Calculated properties

## amorphous In-Ga-Zn oxide (In:Ga:Zn = 5:1:6), O atom (bonded to 1 In and 3 Zn; 3.19 Å from the defect) at interstitial H (charge -1; as H on metal; nearest metals Zn at 1.6 Å, In at 2.0 Å, In at 3.3 Å, In at 3.3 Å and Zn at 3.4 Å)
r²SCAN results
remark: not checked against measurements; a learned potential made the glass; usually not the lowest form at this charge; without the cell's charged background, about 0.2 eV higher per unit of positive charge; with the core hole its sign may differ
initial-state contribution to the O 1s binding energy shift from the average over O atoms in the defect-free film: -0.23 eV
defect-induced initial-state shift in the O 1s binding energy of the same atom: 0.04 eV

## indium zinc oxide (amorphous, 2 In per 1 Zn), In atom (bonded to 5 O; 3.43 Å from the defect) at an O vacancy holding one H (charge +1; as H on metal; the missing O was bonded to 3 In; nearest metals In at 2.0 Å, In at 2.3 Å, In at 3.4 Å, In at 3.6 Å and In at 3.8 Å)
LAK on r²SCAN geometries results
remark: such values missed their lab check, which had only other elements; a learned potential made the glass
¹¹⁵In quadrupolar coupling constant C_Q: 116 MHz

## reaction 2 MoOCl4(g) + 2/3 Si3H8(g) → MoSi2(s) + MoO2Cl2(g) + 3 Cl2(g) + 8/3 H2(g)
optB88-vdW//rev-vdW-DF2 results
remark: this method missed its lab check, putting depositions too far uphill
reaction energy (electronic): 4.98 eV
Gibbs free energy of reaction at 200 °C and 1 bar partial pressure of each gas: 2.69 eV
Gibbs free energy of reaction at 300 °C and 1 bar partial pressure of each gas: 2.26 eV
Gibbs free energy of reaction at 400 °C and 1 bar partial pressure of each gas: 1.82 eV

## PtAl2 [Fm-3m], In on Pt's site
r²SCAN results
q_Bader(In): -2.14 e
In site moment, m(In): 0 μ_B
trace of the relaxation volume tensor: 11.7 Å3
shortest In-Al interatomic distance: 2.74 Å